Compound	Symmetry	Functional	Result
manganosite (MnO)	-	r2SCAN+rVV10	Λ_50 at 300 K (phonon BTE, r2SCAN) 44.0 nm; Γ_4ph/Γ_total of heat-carrying phonons at 300 K (r2SCAN, BTE) 23.7 %
gadolinium nickel telluride Gd7Ni2Te2	#44	r²SCAN	Λ_50 at 300 K (phonon BTE, r2SCAN) 20.9 nm; Γ_4ph/Γ_total of heat-carrying phonons at 300 K (r2SCAN, BTE) 4.7 %; lattice thermal conductivity enhancement on isotopic purification at 300 K (r2SCAN) 0.96 %
indium tin antimonide InSn2Sb	#122	r2SCAN+rVV10	Λ_50 at 300 K (phonon BTE, r2SCAN) 208.7 nm; Γ_4ph/Γ_total of heat-carrying phonons at 300 K (r2SCAN, BTE) 21.7 %
Y4InN3	P63/mmc	r²SCAN	Λ_50 at 300 K (phonon BTE, r2SCAN) 16.1 nm; Γ_4ph/Γ_total of heat-carrying phonons at 300 K (r2SCAN, BTE) 5.0 %
bismuth indium telluride BiIn3Te2	#139	r2SCAN+rVV10	Λ_50 at 300 K (phonon BTE, r2SCAN) 9.0 nm; 4ph share of heat-carrying phonon scattering at T = 300 K in vdW-corrected r2SCAN 19.5 %
Yb-Mg-Bi compound YbMg2Bi2	#164	r²SCAN	Λ_50 at 300 K (phonon BTE, r2SCAN) 21.2 nm; Γ_4ph/Γ_total of heat-carrying phonons at 300 K (r2SCAN, BTE) 25.1 %
hafnium nickel antimonide Hf3Ni3Sb4	#220	r²SCAN	Λ_50 at 300 K (phonon BTE, r2SCAN) 43.3 nm; Γ_4ph/Γ_total of heat-carrying phonons at 300 K (r2SCAN, BTE) 3.8 %
vanadium sulfide V5S8	#12	r²SCAN	Λ_50 at 300 K (phonon BTE, r2SCAN) 44.1 nm; Γ_4ph/Γ_total of heat-carrying phonons at 300 K (r2SCAN, BTE) 9.7 %
bismuth sulfide Bi2S3	#62	r2SCAN+rVV10	Λ_50 at 300 K (phonon BTE, r2SCAN) 15.4 nm; r2SCAN-BTE orientationally averaged lattice thermal conductivity at 300 K in the isotopically pure limit 1.38 W m⁻¹ K⁻¹; Γ_4ph/Γ_total of heat-carrying phonons at 300 K (r2SCAN, BTE) 9.0 %; highest principal lattice thermal conductivity (LTC) at 300 K from an r2SCAN phonon BTE calculation 2.28 W m⁻¹ K⁻¹
magnesium aluminum chromium sulfide Mg2AlCr3S8	#166	r²SCAN	Λ_50 at 300 K (phonon BTE, r2SCAN) 140.7 nm; Γ_4ph/Γ_total of heat-carrying phonons at 300 K (r2SCAN, BTE) 4.0 %; lattice thermal conductivity enhancement on isotopic purification at 300 K (r2SCAN) 1.62 %
bismuth copper telluride BiCuTe2	#62	r2SCAN+rVV10	Λ_50 at 300 K (phonon BTE, r2SCAN) 44.0 nm; Γ_4ph/Γ_total of heat-carrying phonons at 300 K (r2SCAN, BTE) 15.2 %
calcium tantalum oxide Ca3Ta2O8	#88	r²SCAN	Λ_50 at 300 K (phonon BTE, r2SCAN) 18.6 nm; Γ_4ph/Γ_total of heat-carrying phonons at 300 K (r2SCAN, BTE) 5.5 %
manganese hydride Mn4H7	#215	r2SCAN+rVV10	Λ_50 at 300 K (phonon BTE, r2SCAN) 60.8 nm; Γ_4ph/Γ_total of heat-carrying phonons at 300 K (r2SCAN, BTE) 11.0 %
tetragonal garnet CaGeO3	-	r²SCAN	Λ_50 at 300 K (phonon BTE, r2SCAN) 49.3 nm; r2SCAN-BTE orientationally averaged lattice thermal conductivity at 300 K in the isotopically pure limit 4.80 W m⁻¹ K⁻¹; Γ_4ph/Γ_total of heat-carrying phonons at 300 K (r2SCAN, BTE) 4.1 %
HgInAsSe	R3m	r2SCAN+rVV10	Λ_50 at 300 K (phonon BTE, r2SCAN) 11.1 nm; Γ_4ph/Γ_total of heat-carrying phonons at 300 K (r2SCAN, BTE) 39.0 %
BiSb3Te6	#160	r2SCAN+rVV10	Λ_50 at 300 K (phonon BTE, r2SCAN) 14.7 nm; r2SCAN-BTE orientationally averaged lattice thermal conductivity at 300 K in the isotopically pure limit 1.25 W m⁻¹ K⁻¹; Γ_4ph/Γ_total of heat-carrying phonons at 300 K (r2SCAN, BTE) 9.0 %
Si2Te	Cmcm	r2SCAN+rVV10	Λ_50 at 300 K (phonon BTE, r2SCAN) 36.2 nm; Γ_4ph/Γ_total of heat-carrying phonons at 300 K (r2SCAN, BTE) 11.0 %
In3AlBi4	P-43m	r²SCAN	Λ_50 at 300 K (phonon BTE, r2SCAN) 212.5 nm; Γ_4ph/Γ_total of heat-carrying phonons at 300 K (r2SCAN, BTE) 43.6 %
bismuth magnesium telluride Bi2MgTe4	#166	r2SCAN+rVV10	Λ_50 at 300 K (phonon BTE, r2SCAN) 17.1 nm; Γ_4ph/Γ_total of heat-carrying phonons at 300 K (r2SCAN, BTE) 9.2 %
UWO5	P2221	r²SCAN	Λ_50 at 300 K (phonon BTE, r2SCAN) 26.1 nm; Γ_4ph/Γ_total of heat-carrying phonons at 300 K (r2SCAN, BTE) 8.2 %
La2ZrO5	Pnma	r²SCAN	Λ_50 at 300 K (phonon BTE, r2SCAN) 21.9 nm; r2SCAN-BTE orientationally averaged lattice thermal conductivity at 300 K in the isotopically pure limit 1.94 W m⁻¹ K⁻¹; Γ_4ph/Γ_total of heat-carrying phonons at 300 K (r2SCAN, BTE) 13.7 %
Ga4GeBi2Se	#121	r2SCAN+rVV10	Λ_50 at 300 K (phonon BTE, r2SCAN) 86.5 nm; Γ_4ph/Γ_total of heat-carrying phonons at 300 K (r2SCAN, BTE) 13.9 %
Ca3LiSi2N5	#15	r²SCAN	Λ_50 at 300 K (phonon BTE, r2SCAN) 1.2 nm; Γ_4ph/Γ_total of heat-carrying phonons at 300 K (r2SCAN, BTE) 26.7 %
molybdenum nitride Mo3N2	#166	r²SCAN	Λ_50 at 300 K (phonon BTE, r2SCAN) 40.0 nm; Γ_4ph/Γ_total of heat-carrying phonons at 300 K (r2SCAN, BTE) 15.3 %